Task: estimate the GGA-PBEsol result for the (11-20) surface of Co3Al4 in R3m (5.4 Å film).
Answer: work function φ 4.3 eV

Task: estimate the mBEEF result for a (100)-oriented surface of Sc2Pt2Ga in Immm, #71 (slab thickness = 8.5 Å).
Answer: work function φ 4.3 eV

Q: What does HSE12 give for a (110)-oriented surface of Nb3Ir4Zn in P4/mmm, #123 (slab thickness = 4.0 Å)?
A: The work function φ is 4.5 eV.

Task: estimate the r2SCAN meta-GGA result for a (100)-oriented surface of ZrAsS in Immm, #71 (slab thickness = 3.6 Å).
Answer: work function φ 3.9 eV

Q: What does rev-vdW-DF2 give for I substituting for S in a sheet of WSTe (1 in 12) (remark: doubtful)?
A: The work function φ is 3.9 eV.

Q: What does r2SCAN meta-GGA give for a (010)-oriented surface of Pd3Sb2 in Ibam, #72 (slab thickness = 21.7 Å)?
A: The work function φ is 4.6 eV.

Task: estimate the HSEsol result for the (110) surface of BaGa2Ge2 in Cmcm (12.2 Å film).
Answer: work function φ 3.1 eV

Q: What does r2SCAN meta-GGA give for a (110)-oriented surface of Ru2IrSi3 in P4/mmm, #123 (slab thickness = 8.3 Å)?
A: The work function φ is 4.9 eV.

Task: estimate the r2SCAN meta-GGA result for a thin (001)-oriented layer of LaPtGa2 (around 9 Å in thickness, indices relative to the ordered structure's axes).
Answer: work function φ 4.0 eV

Task: estimate the GGA-PBEsol result for a (100)-oriented surface of PbSnSe2 in Cmmm, #65 (slab thickness = 10.6 Å) (remark: doubtful).
Answer: work function φ 4.3 eV

Q: What does rMS-RPBEl give for the (0001) surface of IrAl3 in P63/mmc (7.7 Å film)?
A: The work function φ is 3.6 eV.

Q: What does PBEsol+SOC give for a (10-10)-oriented surface of MnFe in P-3m1, #164 (slab thickness = 4.2 Å) (remark: doubtful)?
A: The work function φ is 4.8 eV.

Task: estimate the MS-B86bl result for the (110) surface of HfZrCSi in P4/mmm (12.5 Å film).
Answer: work function φ 4.4 eV

Task: estimate the r2SCAN meta-GGA result for the (11-20) surface of Mo2CoNiSi2 in R3m (3.9 Å film).
Answer: work function φ 4.7 eV

Task: estimate the SG4 result for a (100)-oriented surface of ScNiC2 in P4/nmm, #129 (slab thickness = 8.3 Å).
Answer: work function φ 3.6 eV

Task: estimate the optB88-vdW result for a (110) film of SrLa4Ag5 (about 8 Å thick, with Au for the outermost Ag).
Answer: work function φ 2.3 eV

Q: What does GGA-PBEsol give for a thin (100)-oriented layer of SrZn2As2 (around 8 Å in thickness, indices relative to the ordered structure's axes, outermost As exchanged for Bi)?
A: The work function φ is 3.7 eV.

Q: What does GGA-PBEsol give for a (100)-oriented surface of LaPd6Te2 in I4mm, #107 (slab thickness = 6.2 Å)?
A: The work function φ is 4.2 eV.

Q: What does r2SCAN meta-GGA give for a (010) film of YbPd2Si (about 10 Å thick, with Ag for the outermost Pd)?
A: The work function φ is 3.9 eV.

Task: estimate the GGA-PBEsol result for a thin (001)-oriented layer of Ta3Mo (~11 Å thick ({332} of the parent cubic lattice), outermost Ta replaced by Nb).
Answer: work function φ 3.9 eV

Q: What does GGA-PBEsol give for a (010)-oriented surface of RuCo5Al6 in Cmmm, #65 (slab thickness = 6.0 Å)?
A: The work function φ is 4.9 eV.

Task: estimate the optB88-vdW result for a (110)-oriented surface of SrLa4 in I4/mmm, #139 (slab thickness = 7.8 Å).
Answer: work function φ 1.9 eV

Task: estimate the r²SCAN+rVV10 result for the (11-20) surface of δ-Al3Ni2 in P-3m1 (4.0 Å film).
Answer: work function φ 4.7 eV

Q: What does optB88-vdW give for a (001)-oriented surface of La2Rh2Zn in C2/c, #15 (slab thickness = 7.7 Å)?
A: The work function φ is 3.2 eV.

Task: estimate the r2SCAN meta-GGA result for the (110) surface of Nb2VAu in P4/mmm (11.4 Å film).
Answer: work function φ 4.4 eV

Task: estimate the r2SCAN meta-GGA result for the (010) surface of LiSbS in P21/m (10.9 Å film).
Answer: work function φ 4.2 eV

Q: What does r2SCAN meta-GGA give for a thin (101)-oriented layer of Ti3RuZn2 (~9 Å thick ({310} of the parent cubic lattice), outermost Ti replaced by Hf) (remark: doubtful)?
A: The work function φ is 3.7 eV.

Task: estimate the HSE06 hybrid DFT result for a (10-10)-oriented surface of BaTiBi3 in P6_3/mmc, #194 (slab thickness = 19.5 Å).
Answer: work function φ 3.7 eV

Q: What does SCAN+rVV10 give for a (110)-oriented surface of Hf2TaIr in P4/mmm, #123 (slab thickness = 4.6 Å)?
A: The work function φ is 4.2 eV.

Task: estimate the HSE06 hybrid DFT result for a (010)-oriented surface of Zr2Ti3Ge4 in P2_1/c, #14 (slab thickness = 13.8 Å).
Answer: work function φ 3.3 eV

Task: estimate the SG4 result for a (100)-oriented surface of Ti3MoGa2 in Cmmm, #65 (slab thickness = 4.3 Å).
Answer: work function φ 3.8 eV

Task: estimate the HISS result for a (100)-oriented surface of Sr2CaZn9 in C2/m, #12 (slab thickness = 13.5 Å).
Answer: work function φ 2.9 eV